Computed values

crystal  symmetry  case  functional  result
CdSnTe<sub>3</sub>  R3m, no. 160  Sb at the Sn position, 25% Sb-doped  PBE  N(E) within ~0.4 eV of E<sub>F</sub> 0.598 states/eV per atom
TiZr  -  film, in (100) orientation,, film thickness ca. 8 Å, Miller–Bravais indices {11-20} in the hexagonal parent, V substitution at the outermost Ti positions  PBEsol  total magnetic moment per atom 0.3 μ_B/atom
PdCo<sub>3</sub>  P-6m2, no. 187  -  PBEsol  cell volume per atom 12 Å³ per atom
(10-10)-oriented HfNi<sub>2</sub>Sb surface  P6<sub>3</sub>/mmc, no. 194  3.7 Å thin film  PET-OMat-S (machine-learned potential)  specific surface energy 2.1 J/m^2